formula, case, theory, remark, result
GeO2 layer on the (001) surface of germanium, "Ge dangling bond (backed by three Ge) (charge -1; 1.1 Å into the Ge from the interface; nearest its centre are Ge at 0.0 Å, Ge at 2.5 Å and Ge at 2.6 Å) in a stack", PBEsol on HSE06 geometries, atoms' shifts narrowly missed their lab check; one small model of the interface, "defect-induced Ge 2p BE shift in the initial-state approximation (one atom, 0.0 Å from the defect center) -0.61 eV; defect-induced Ge 2p BE shift in the initial-state approximation (one atom, 2.5 Å from the defect center) -0.39 eV; defect-induced initial-state Ge 2p binding-energy shift averaged over 2 atoms 2.6 Å from the defect center -0.41 eV; defect-induced O 1s BE shift in the initial-state approximation (one atom, 2.9 Å from the defect center) -0.11 eV; defect-induced O 1s BE shift in the initial-state approximation (one atom, 3.2 Å from the defect center) -0.12 eV; defect-induced Ge 2p BE shift in the initial-state approximation (one atom, 3.2 Å from the defect center) -0.12 eV"
commensurately grown Si0.5Ge0.5 on the (001) surface of silicon, "Ge vacancy (charge -1; spin moment 1 μB; 0.7 Å into the Si0.5Ge0.5 from the interface; nearest its centre are Ge at 2.0 Å, Ge at 2.0 Å and Si at 2.1 Å) in a stack", PBEsol on HSE06 geometries, atoms' shifts narrowly missed their lab check; one small model of the interface; includes a wider rearrangement of the stack; atoms move off their sites, "defect-induced initial-state Ge 2p binding-energy shift averaged over 2 atoms 2.0 Å from the defect center -0.08 eV; defect-induced initial-state Si 2p binding-energy shift averaged over 2 atoms 2.1 Å from the defect center -0.39 eV; defect-induced Ge 2p BE shift in the initial-state approximation (one atom, 3.5 Å from the defect center) -0.04 eV; defect-induced Ge 2p BE shift in the initial-state approximation (one atom, 3.6 Å from the defect center) -0.06 eV; defect-induced Si 2p BE shift in the initial-state approximation (one atom, 3.7 Å from the defect center) -0.11 eV; defect-induced Ge 2p BE shift in the initial-state approximation (one atom, 3.7 Å from the defect center) -0.22 eV"